{"compound": "Co (cobalt)", "space_group": "P6_3/mmc, no. 194", "system": "under a constant hydrostatic pressure of 4 GPa, in tension along [2-1-10], other stresses relaxed, stress and strain counted from the hydrostatic state", "method": "DFT-PBEsol", "ΔH at tensile strain ε = 10% [meV/atom]": 62.6}
{"compound": "bare amorphous InGaZnO4", "system": "surface O atom (bonded to 3 Zn, and to Si of the adsorbate; 1.6 Å below the adsorbate-free surface's top heavy atom) beside intact adsorbed SiHCl3, coverage 0.86 per nm²", "method": "r2SCAN+rVV10", "remark": "one small patch, and a learned potential made the glass; partly dissociated, with a bond stretched by over 18%; at best metastable, as a reacted form is lower", "shortest O–Zn bond [Å]": 2.04, "O-Zn bond length (max) [Å]": 2.23, "O(surface)-Si(adsorbate) bond distance [Å]": 1.65}
{"compound": "H interstitial at the coincidence-lattice interface between Al3Sc(111) and Ti-terminated TiN(111)", "system": "one solute atom per 0.87 nm², matched at 1:4 surface cells, rotated by 0°, TiN strained by -3.4% and -3.4%", "method": "DFT (r2SCAN)", "remark": "not checked against measurements; an idealized interface, with no sites tried inside the TiN", "most negative segregation energy from an interstitial site in bulk Al3Sc (negative if segregation is favoured) [eV]": -1.42}
{"compound": "adsorbed Mo(C6H6)2 on Mo(321)", "method": "RPBE//rev-vdW-DF2", "remark": "the same calculation in rev-vdW-DF2 missed its lab check on binding energies", "harmonic free energy of adsorption at 10 Pa and 200 °C [eV]": -0.96, "harmonic free energy of adsorption at 10 Pa and 300 °C [eV]": -0.70, "harmonic free energy of adsorption at 10 Pa and 400 °C [eV]": -0.44}
{"compound": "a free-standing (100) film of 6 cation layers cut from monoclinic (P21/c) HfO2", "system": "at -1.5% biaxial strain, bare", "method": "r2SCAN+rVV10", "remark": "not checked against measurements", "surface energy σ (mean of both faces, relative to the equally strained crystal) [J/m^2]": 2.3, "ΔE vs. unstrained bulk m-phase (P21/c) [meV per cation]": 640.4, "E_rel of the parent bulk at equal strain (ref. unstrained bulk m-phase, P21/c) [meV per cation]": 20.4, "absolute vacuum-level difference between the two surfaces [eV]": 0.00}
{"compound": "H-covered Si(110) with one adatom bound to each topmost Si", "system": "etch step (*Si)(*SiH)2SiF + HCl(g) → (*Si)(*SiH)SiClF + *SiH2 (HCl breaking the Si-Si chain bond), 1.25 nm² cell", "method": "r2SCAN+rVV10", "change in outward dipole moment per cell from the initial surface to the transition state [e Å]": -0.42, "transition-state Hirshfeld charge of the reacting chlorine atom [e]": -0.22, "transition-state Hirshfeld charge of the reacting hydrogen atom [e]": -0.03, "outward supercell dipole with surface-bound products minus that of the starting surface [e Å]": -0.06}
{"compound": "one yttrium atom on free-standing monolayer 1H-MoS2 with one molybdenum vacancy", "method": "HSE06+rVV10 on r2SCAN+rVV10 geometries", "remark": "not checked against measurements; leaving the opening costs more", "through-sheet diffusion barrier from the deepest site [eV]": 3.74}
{"compound": "gaseous MoHF", "system": "name: fluorohydridomolybdenum", "method": "ωB97M-V without VV10//ωB97X-D3(BJ)", "remark": "not checked against measurements", "mean static electronic polarizability volume α′ [Å^3]": 7.44}